First-principles data

Task: estimate the r²SCAN result for a (110) slab of tetragonal LaBiS in P4/nmm, tetragonal.
Answer: workfunction 3.38 eV

Task: estimate the r2SCAN+rVV10 result for a (001) slab of tetragonal ThBi2 in P4/nmm, tetragonal.
Answer: workfunction 4.71 eV

Task: estimate the r²SCAN result for the (100) surface of SrLaC4 in I41/amd.
Answer: workfunction 2.28 eV

Q: What does r2SCAN+rVV10 give for a (0001) slab of trigonal BiIr2Te3 in P-3m1, trigonal?
A: The workfunction is 4.66 eV.

Q: What does r²SCAN give for a (131) slab of orthorhombic BaAl3 in Cmcm, orthorhombic?
A: The workfunction is 3.45 eV.

Task: estimate the r²SCAN result for the (103) surface of Ta2Ru4ZnSn in I41/amd.
Answer: workfunction 4.28 eV

Q: What does r²SCAN give for a (21-30) slab of hexagonal Ta5Nb2 in P6/mmm, hexagonal?
A: The workfunction is 3.75 eV.

Q: What does r²SCAN give for the (10-10) surface of TaC in P63/mmc?
A: The workfunction is 3.72 eV.
In the lab, TaC (Fm-3m) shows a work function of 3.8 eV.